Calculated properties

| Compound | Symmetry | System | observed | Functional | Remark | Result |
|---|---|---|---|---|---|---|
| Cu3Ti-type Cu3Sn | - | -3.6% (010) biaxial strain, out-of-plane dimension fixed | - | r2SCAN meta-GGA | without LO-TO splitting | top zone-centre optical mode 267 cm-1 |
| GeSn6C | P3m1 | - | - | DFT (PBEsol) | - | bulk elastic modulus 50 GPa |
| V2Al | I4/mmm | - | - | AM05 | - | mean density of states in a window of roughly ±0.2 eV centred on EF 0.902 states/eV per atom; average electron speed at the Fermi level 2.812 10⁵ m/s |
| FrYSe2 | R-3m | - | - | HSE06 hybrid DFT | - | electron band mass 0.45 m₀ |
| chalcopyrite GaAlN2 | - | - | - | r2SCAN meta-GGA | doubtful: two programs disagree under PBEsol | κph ∥ c at room temperature 100.2 W/m-K |
| Nb4AlC2As | P-6m2 | - | - | rVV10 | - | mean density of states in a window of roughly ±0.2 eV centred on EF 0.381 states/eV per atom |
| Au4Se4IBr3 | P1 | - | - | PET-MAD-S 1.6 (machine-learned potential) | - | bulk elastic modulus 15 GPa |
| Ti5Zn | P4/mmm | - | - | PET-OMAD-S (machine-learned potential) | doubtful: it relaxed to a cell whose proportions differ from the given one's by over 8% | min. optical phonon freq. at Γ (imag. as negative) 83.80 cm-1 |
| Tl2SbBi | I-42d | - | - | PET-OMAD-S (machine-learned potential) | - | Voigt–Reuss–Hill shear modulus 12.57 GPa; Young's modulus (Voigt–Reuss–Hill average) 33.57 GPa; C11 44.21 GPa; C12 29.28 GPa; C13 28.81 GPa; C33 44.82 GPa |
| BaCu4As2 | Cmmm | under biaxial strain of +1.2% in the (100) plane | - | PET-OMAD-S (machine-learned potential) | without LO-TO splitting | top zone-centre optical mode 257 cm-1 |
| LiO | P-6m2 | - | LiO (P63/mmc): density 2.3 g/cm³ | HSE06 hybrid DFT | - | a-axis lattice constant 3.101 Å; c-axis length 3.942 Å; crystal density 2.320 g cm⁻³; nearest-neighbor distance averaged over all atoms 1.779 Å; shortest Li–X distance (X in the first shell) 1.942 Å; maximum distance from Li to its first-shell neighbors 2.166 Å |
| CsRbTeF6 | P3 | -1% biaxial strain in the (0001) plane | - | DFT (PBEsol) | - | average volume per atom 18.6 Å³/atom |
| ZnCd2Te3 | Cmc21 | - | - | bond-order (force field) | - | Voigt–Reuss–Hill shear modulus 19.33 GPa; Young's modulus (Voigt–Reuss–Hill average) 50.30 GPa; highest phonon frequency at q = 0 for the cell used in the calculation 232.7 cm-1; ΔH_mix relative to ZnTe (P63mc) and CdTe (P63mc) 4.999 meV atom⁻¹; Hill-averaged Poisson ratio 0.301; polycrystalline longitudinal sound velocity 3.396 km/s |
| W2GeSi3 | P4mm | - | - | DFT (PBEsol) | - | min. optical phonon freq. at Γ (imag. as negative) 132.1 cm-1; phonon resistivity ρph perpendicular to c at room temperature 16.49 uOhm cm; ρc (phonon-limited, 300 K) 10.34 uOhm cm; total EPC strength λ 0.106; mean free path le of conduction electrons at room temperature 33.69 nm |
| WRh3Al4 | Pmmm | - | - | r2SCAN meta-GGA | - | crystal density 9.099 g cm⁻³; nearest-neighbor distance averaged over all atoms 2.568 Å; a-axis lattice constant 2.927 Å; b 4.337 Å; c-axis length 8.633 Å; ⟨d⟩ from the W site to its 8 NNs 2.644 Å |
| Zr3TiN | Pm-3m | - | - | r2SCAN meta-GGA | - | mean density of states in a window of roughly ±0.2 eV centred on EF 0.979 states/eV per atom; directionally averaged bare plasma frequency 4.037 eV; ρ × λ (directional average) 10.28 10⁻¹⁶ Ω m² |
| BaPbSe2 | P63/mmc | - | - | DFT (PBEsol) | - | calculated Eg^dir 1.228 eV |
| SrRuTeO6 | P312 | under an applied pressure of 5 GPa | - | DFT (PBEsol) | - | average volume per atom 13.4 Å³/atom |
| Ba3Mn2S6 | I4/mmm | - | - | DFT (PBEsol) | - | magnetic moment 0.73 μB per atom |
| Au2HgSiS3Se | Cm | - | - | SevenNet-0 (machine-learned potential) | doubtful: it relaxed to a cell whose proportions differ from the given one's by over 8% | ΔHf -0.25 eV atom⁻¹ |
| CaClI | C2/m | - | - | PBEsol+D3 | - | min. optical phonon freq. at Γ (imag. as negative) 37.17 cm-1 |
| Na3AgF3Br | Pm-3m | - | - | r2SCAN meta-GGA | without LO-TO splitting | top zone-centre optical mode 366 cm-1 |
| In5GaP5Bi | Pmm2 | - | - | TPSS | doubtful: it includes the strain energy of another functional's geometry | ΔHf -0.13 eV atom⁻¹ |
| Zr4CN2 | I4/mmm | - | - | HSE06 hybrid DFT | - | average volume per atom 14.0 Å³/atom |
| Zr2Co2Zn | C2/m | - | - | PBEsol+DMFT | - | calculated band gap 0.00 eV |
| PdFeOTe | P4/nmm | under an applied pressure of 1.5 GPa | - | DFT (PBEsol) | - | min. optical phonon freq. at Γ (imag. as negative) 34.05 cm-1 |
| CuSO4 | I-4 | on the lattice of AgSO4 | unstrained CuSO4 (CuSO4 type, Pnma): ordered moment 0.8 μB (for Cu, neutron diffraction) | r2SCAN+D4 | - | maximum local spin moment 0.720 μB |
| Li4HCl2Br | P2/m | - | - | DFT (PBEsol) | - | Voigt–Reuss–Hill shear modulus 18.33 GPa; Young's modulus (Voigt–Reuss–Hill average) 45.45 GPa; Hill-averaged Poisson ratio 0.240; polycrystalline longitudinal sound velocity 4.782 km/s; transverse sound velocity vt of the polycrystalline aggregate 2.797 km/s |
| BeZn3Te4 | I-42m | +1% biaxial strain in the (001) plane | - | DFT (PBEsol) | - | total energy per atom referenced to zero strain 1.205 meV atom⁻¹; direction-averaged in-plane stress σip (positive for tension) 0.726 GPa |
| S | Cmme | - | S (rhombic α, Fddd): density 2.07 g/cm³ (293 K) | HSE06+D3 | - | a-axis lattice constant 3.850 Å; b 10.15 Å; c-axis length 5.373 Å; crystal density 2.029 g cm⁻³; nearest-neighbor distance averaged over all atoms 1.861 Å; shortest S–X distance (X in the first shell) 1.861 Å |
| Ba2AlNbO6 | Fm-3m | - | - | HSE06 hybrid DFT | - | calculated band gap 4.62 eV |
| CuGeAs2 | I-42d | - | - | HISS | - | average volume per atom 21.1 Å³/atom |